Simulation summary

## (benzene)(1,3-cyclohexadiene)ruthenium adsorbed on α-cristobalite SiO2(101) with 4.9 single silanols per nm², coverage 0.61 per nm², intact
HSE06-D3//r²SCAN+rVV10 results
remark: the same calculation in r2SCAN+rVV10 missed its lab check
adsorption energy (negative if bound): -0.90 eV

## Mo(NtBu)2(NMe2)2 adsorbed on Si(100)-(2×1), with one OH and one H on each dimer, and every OH on the same side of the row, coverage 0.42 per nm², intact
r²SCAN+rVV10 results
remark: not checked against measurements; at best metastable, as a reacted form is lower in r2SCAN+rVV10
adsorption energy (negative if bound): -1.00 eV

## SiH2(NHtBu)2 adsorbed on bare Ru(0001), coverage 0.63 per nm², intact
r²SCAN+rVV10 results
remark: this method missed its lab check; at best metastable, as a reacted form is lower in r2SCAN+rVV10
adsorption energy (negative if bound): -1.09 eV

## TaF₅ adsorbed on the fluorinated α-Al₂O₃(0001) surface with a bridging F density of 15.3 nm⁻², coverage 0.73 per nm², intact
rev-vdW-DF2//r²SCAN+rVV10 results
remark: not checked against measurements; counts from the monomer, though the vapour can be largely dimers
adsorption energy (negative if bound): -0.20 eV

## 2,2,6,6-tetramethyl-3,5-heptanedione (enol) adsorbed on Mo(110), with half a layer of O in threefold hollows (2×1), coverage 0.55 per nm², intact
vdW-DF2 results
remark: not checked against measurements; at best metastable, as a reacted form is lower in r2SCAN+rVV10
adsorption energy (negative if bound): -0.94 eV

## EtCOOH adsorbed on Si0.5Ge0.5(100)-(2×1), with one H on each dimer atom, coverage 0.82 per nm², intact
rev-vdW-DF2//r²SCAN+rVV10 results
remark: not checked against measurements; one random arrangement of the alloy; at best metastable, as a reacted form is lower in r2SCAN+rVV10
adsorption energy (negative if bound): -0.32 eV

## H₂S adsorbed on amorphous HfO₂ (F: 6.7 nm⁻²), coverage 0.84 per nm², intact
ωB97M-V//r²SCAN+rVV10 results
remark: not checked against measurements; one small patch, and a learned potential made the glass; the surface is metastable, as it has a lower form
adsorption energy (negative if bound): -0.82 eV

## SiMe3F adsorbed on bare CoSi2(111), ending in a Si-Co-Si trilayer, coverage 0.91 per nm², intact
r²SCAN+rVV10 results
remark: not checked against measurements
adsorption energy (negative if bound): -0.37 eV

## H₂S/monolayer MoS₂, freestanding, coverage 0.72 per nm², intact
r²SCAN+rVV10 in VASP results
remark: not checked against measurements
adsorption energy (negative if bound): -0.17 eV

## AlMe2(OiPr) adsorbed on bare monoclinic ZrO2(-111), coverage 0.75 per nm², intact
ωB97M-V//r²SCAN+rVV10 results
remark: not checked against measurements; counts from the monomer, though the vapour can be largely dimers
adsorption energy (negative if bound): -3.47 eV